Simulation summary

r2SCAN predicts that the (110) surface of Zr2AuAg (space group P4/mmm) (4.3 Å film) has an average nearest-neighbor distance ⟨dNN⟩ of 2.805 Å, a z_max − z_min of the slab's atomic positions of 2.182 Å and a smallest interatomic separation of 2.777 Å.
r2SCAN predicts that the (11-20) face of rhombohedral Ni2CuAl2 (space group R3m) (5.3 Å slab) has an average nearest-neighbor distance ⟨dNN⟩ of 2.381 Å, a z_max − z_min of the slab's atomic positions of 4.196 Å and a smallest interatomic separation of 2.312 Å.
r2SCAN gives the (1 1 0) face of tetragonal Sr2Ca2Mg (space group I4/mmm) (14.7 Å slab) an average nearest-neighbor distance ⟨dNN⟩ of 3.638 Å, a z_max − z_min of the slab's atomic positions of 12.01 Å and a smallest interatomic separation of 3.487 Å.
r2SCAN predicts that the (100) surface of Sn5SSe4 (space group C2/m) (12.1 Å film) has an average nearest-neighbor distance ⟨dNN⟩ of 2.734 Å, a z_max − z_min of the slab's atomic positions of 11.82 Å and a smallest interatomic separation of 2.624 Å.
r2SCAN gives the (1 1 0) face of tetragonal Co4CuGa5 (space group P4/mmm) (6.0 Å slab) (remark: doubtful) an average nearest-neighbor distance ⟨dNN⟩ of 2.473 Å, a z_max − z_min of the slab's atomic positions of 4.477 Å and a smallest interatomic separation of 2.430 Å.
r2SCAN gives the (100) surface of RhPt8Pd2 (space group C2/m) (13.6 Å film) an average nearest-neighbor distance ⟨dNN⟩ of 2.707 Å, a z_max − z_min of the slab's atomic positions of 12.82 Å and a smallest interatomic separation of 2.675 Å.
PBEsol gives the (010) surface of Pt3S2Se2Te2 (space group Cm) (3.8 Å film) an average nearest-neighbor distance ⟨dNN⟩ of 2.363 Å, a z_max − z_min of the slab's atomic positions of 5.244 Å and a smallest interatomic separation of 2.285 Å.
PBEsol gives a (001) film of SrMg2Ag (about 13 Å thick, with Zn for the outermost Mg) an average nearest-neighbor distance ⟨dNN⟩ of 2.841 Å, a height difference Δz between the highest and lowest atoms of 10.47 Å and a separation between a replacement atom and the closest atom in the rest of the thin film of 2.623 Å.
r2SCAN gives the (1 0 0) face of tetragonal InBi3Te4 (space group I4/mmm) (9.6 Å slab) an average nearest-neighbor distance ⟨dNN⟩ of 3.140 Å, a z_max − z_min of the slab's atomic positions of 6.354 Å and a smallest interatomic separation of 3.112 Å.
HSE06 gives the (1 0 0) face of monoclinic InGa3Al2N6 (space group C2) (4.8 Å slab) an average nearest-neighbor distance ⟨dNN⟩ of 1.848 Å, a z_max − z_min of the slab's atomic positions of 3.462 Å and a smallest interatomic separation of 1.790 Å.
HSE06 predicts that the (1 0 0) face of tetragonal Zn5S4Te (space group I-4) (17.4 Å slab) has an average nearest-neighbor distance ⟨dNN⟩ of 2.315 Å, a z_max − z_min of the slab's atomic positions of 17.03 Å and a smallest interatomic separation of 2.138 Å.
HSE06 predicts that the (1 1 0) face of monoclinic Y2NiF8 (space group C2/m) (11.0 Å slab) has an average nearest-neighbor distance ⟨dNN⟩ of 2.044 Å, a z_max − z_min of the slab's atomic positions of 10.77 Å and a smallest interatomic separation of 1.912 Å.
r2SCAN gives the (1 0 0) face of tetragonal La5GaSe4 (space group I4/m) (14.4 Å slab) an average nearest-neighbor distance ⟨dNN⟩ of 2.992 Å, a z_max − z_min of the slab's atomic positions of 13.76 Å and a smallest interatomic separation of 2.884 Å.
r2SCAN gives the (1 0 0) face of tetragonal Ni7GaP2 (space group I4/mmm) (3.6 Å slab) an average nearest-neighbor distance ⟨dNN⟩ of 2.220 Å, a z_max − z_min of the slab's atomic positions of 2.107 Å and a smallest interatomic separation of 2.176 Å.
r2SCAN predicts that the (001) surface of Rh2In9 (space group P21/c) (14.5 Å film) has an average nearest-neighbor distance ⟨dNN⟩ of 2.716 Å, a z_max − z_min of the slab's atomic positions of 14.68 Å and a smallest interatomic separation of 2.622 Å.
r2SCAN gives the (1 1 0) face of tetragonal CaCuAs (space group I41md) (5.8 Å slab) an average nearest-neighbor distance ⟨dNN⟩ of 2.499 Å, a z_max − z_min of the slab's atomic positions of 4.532 Å and a smallest interatomic separation of 2.263 Å.
HSE06 gives the (1 0 0) face of orthorhombic Cd4HgSSe4 (space group Imm2) (6.4 Å slab) an average nearest-neighbor distance ⟨dNN⟩ of 2.578 Å, a z_max − z_min of the slab's atomic positions of 4.755 Å and a smallest interatomic separation of 2.489 Å.
HSE06 predicts that the (110) surface of Ni2PtF8 (space group C2/m) (10.8 Å film) (remark: not the ground state) has an average nearest-neighbor distance ⟨dNN⟩ of 1.922 Å, a z_max − z_min of the slab's atomic positions of 10.30 Å and a smallest interatomic separation of 1.873 Å.
HSE06 predicts that the (11-20) face of trigonal Sr3SSe2 (space group P-3m1) (10.8 Å slab) has an average nearest-neighbor distance ⟨dNN⟩ of 2.995 Å, a z_max − z_min of the slab's atomic positions of 8.861 Å and a smallest interatomic separation of 2.913 Å.
HSE06 predicts that the (10-10) face of rhombohedral Pb4S2SeTe (space group R-3m) (5.0 Å slab) has an average nearest-neighbor distance ⟨dNN⟩ of 2.769 Å, a z_max − z_min of the slab's atomic positions of 3.183 Å and a smallest interatomic separation of 2.615 Å.
r2SCAN predicts that the (0 1 0) face of monoclinic LaN2 (space group C2/c) (6.1 Å slab) has an average nearest-neighbor distance ⟨dNN⟩ of 1.670 Å, a z_max − z_min of the slab's atomic positions of 4.941 Å and a smallest interatomic separation of 1.252 Å.
HSE06 predicts that the (1 0 0) face of orthorhombic Sr2CeO4 (space group Pbam) (9.1 Å slab) has an average nearest-neighbor distance ⟨dNN⟩ of 2.273 Å, a z_max − z_min of the slab's atomic positions of 8.403 Å and a smallest interatomic separation of 2.062 Å.
HSE06 predicts that the (1 0 0) face of orthorhombic Ga3Al2P3Sb2 (space group Imm2) (8.1 Å slab) has an average nearest-neighbor distance ⟨dNN⟩ of 2.401 Å, a z_max − z_min of the slab's atomic positions of 7.067 Å and a smallest interatomic separation of 2.324 Å.
PBEsol gives the (1 1 0) face of monoclinic In2Te (space group C2/m) (8.2 Å slab) an average nearest-neighbor distance ⟨dNN⟩ of 2.925 Å, a z_max − z_min of the slab's atomic positions of 8.104 Å and a smallest interatomic separation of 2.861 Å.
r2SCAN predicts that the (1 0 0) face of orthorhombic CuZn2Al (space group Pmmn) (4.3 Å slab) has an average nearest-neighbor distance ⟨dNN⟩ of 2.612 Å, a z_max − z_min of the slab's atomic positions of 2.283 Å and a smallest interatomic separation of 2.589 Å.
r2SCAN predicts that the (1 1 0) face of tetragonal MgW4Ir5 (space group P4/mmm) (3.9 Å slab) has an average nearest-neighbor distance ⟨dNN⟩ of 2.588 Å, a z_max − z_min of the slab's atomic positions of 2.246 Å and a smallest interatomic separation of 2.526 Å.
r2SCAN predicts that the (10-11) face of rhombohedral Au8AgZn6 (space group R-3) (11.9 Å slab) has an average nearest-neighbor distance ⟨dNN⟩ of 2.586 Å, a z_max − z_min of the slab's atomic positions of 9.555 Å and a smallest interatomic separation of 2.497 Å.
PBEsol predicts that the (1 0 0) face of orthorhombic Pd4Te (space group Fdd2) (9.6 Å slab) has an average nearest-neighbor distance ⟨dNN⟩ of 2.652 Å, a z_max − z_min of the slab's atomic positions of 8.018 Å and a smallest interatomic separation of 2.587 Å.
r2SCAN predicts that the (110) surface of IrInO4 (space group I41md) (9.3 Å film) has an average nearest-neighbor distance ⟨dNN⟩ of 1.949 Å, a z_max − z_min of the slab's atomic positions of 9.012 Å and a smallest interatomic separation of 1.865 Å.
r2SCAN predicts that the (11-20) face of rhombohedral Sc4PtNi2Au (space group R-3m) (9.1 Å slab) has an average nearest-neighbor distance ⟨dNN⟩ of 2.644 Å, a z_max − z_min of the slab's atomic positions of 7.008 Å and a smallest interatomic separation of 2.523 Å.
r2SCAN predicts that the (11-20) face of hexagonal Mg4PtPdGe2 (space group P-6m2) (6.6 Å slab) has an average nearest-neighbor distance ⟨dNN⟩ of 2.624 Å, a z_max − z_min of the slab's atomic positions of 4.793 Å and a smallest interatomic separation of 2.422 Å.
r2SCAN predicts that the (1 0 0) face of tetragonal SrZn2InGa (space group I4mm) (8.8 Å slab) has an average nearest-neighbor distance ⟨dNN⟩ of 2.710 Å, a z_max − z_min of the slab's atomic positions of 7.000 Å and a smallest interatomic separation of 2.439 Å.